Calculated properties

[transition-state theory on rev-vdW-DF2//r²SCAN+rVV10 (no better than guessing on published processes)] Cu(111) (bare) versus SiOCH, represented by methylated amorphous SiO₂ with 2.8 Si–CH₃ and 1.4 OH per nm², initial uptake of tris(dimethylamino)silane with no inhibitor, gas-phase precursor at a pressure of 10 Pa (remark: this method missed its lab check on sticking probabilities; first steps on ideal surfaces, not a film's selectivity; one patch of a glass that a learned potential made; the slab may have a lower form; this approach missed its lab check on selectivity; uptake on Cu(111) may be too high; uptake on SiOCH may be too high): orders of magnitude by which uptake on Cu(111) is faster than on SiOCH at 150 °C = 4.7, orders of magnitude by which uptake on Cu(111) is faster than on SiOCH at 250 °C = 4.2, orders of magnitude by which uptake on Cu(111) is faster than on SiOCH at 350 °C = 3.7